Crystal & Space group & Functional & Remark & ΔH_mix relative to Ag5Cu (Amm2) and Li5Cu (Amm2) [meV/atom] \\
\hline
orthorhombic Ag4CuLi & Amm2 & r2SCAN+SOC & doubtful: it includes the strain energy of another functional's geometry & -57.45 \\